{"formula": "tetragonal Ga7MgSr2", "sg": "P-4m2, #115", "xc": "DFT-HSE06", "density of states within about 0.4 eV of the Fermi level [states/eV per atom]": 0.214}
{"formula": "tetragonal AgAu4Sn3Sr2", "sg": "P-4m2, #115", "case": "neutral Au monovacancy (site 1 of 3), calculated in a cell of 30 atoms", "xc": "r2SCAN+SOC", "density of states within about 0.4 eV of the Fermi level [states/eV per atom]": 0.383}
{"formula": "monoclinic Bi3S3Se", "sg": "P2_1/m, #11", "xc": "PBEsol+D3(BJ)", "remark": "doubtful", "density of states within about 0.4 eV of the Fermi level [states/eV per atom]": 0.253}
{"formula": "Ca3Mg7Ag4", "sg": "C2/m", "xc": "optB88-vdW", "density of states within about 0.4 eV of the Fermi level [states/eV per atom]": 0.542}
{"formula": "cubic C6Cr23", "sg": "Fm-3m, #225", "case": "Ca substitutional on Cr (12-fold site), 1/23 substitution", "xc": "DFT (LDA)", "density of states within about 0.4 eV of the Fermi level [states/eV per atom]": 0.861}
{"formula": "cubic Ge3Ni12Zn", "sg": "Im-3m, #229", "xc": "BEEF-vdW", "density of states within about 0.4 eV of the Fermi level [states/eV per atom]": 0.900, "spin polarisation near the Fermi level [%]": -19.66, "largest spin moment on one atom [μB]": 0.170}
{"formula": "trigonal Co3Ge6Ni3Zr", "sg": "P31m, #157", "xc": "DFT-r2SCAN", "density of states within about 0.4 eV of the Fermi level [states/eV per atom]": 0.593}
{"formula": "zeta′-Au5Sn", "xc": "r2SCAN+SOC", "density of states within about 0.4 eV of the Fermi level [states/eV per atom]": 0.268}
{"formula": "Ca2IrPt3Si4", "sg": "C222", "xc": "rMS-RPBEl", "density of states within about 0.4 eV of the Fermi level [states/eV per atom]": 0.350}
{"formula": "monoclinic AsNb7P7Ta", "sg": "P2, #3", "case": "neutral As-on-Nb antisite defect (site 3 of 5), calculated in a cell of 32 atoms", "xc": "HSE03", "density of states within about 0.4 eV of the Fermi level [states/eV per atom]": 0.280}
{"formula": "Sn2AsTe", "sg": "P-3m1", "case": "neutral Sn-on-As antisite (site 1 of 2), 36-atom cell", "xc": "DFT-r2SCAN", "density of states within about 0.4 eV of the Fermi level [states/eV per atom]": 0.394}
{"formula": "tetragonal AlGeSc", "sg": "P4/nmm, #129", "case": "Ta substitutional on Sc, 1/8 substitution", "xc": "DFT-r2SCAN", "density of states within about 0.4 eV of the Fermi level [states/eV per atom]": 0.421}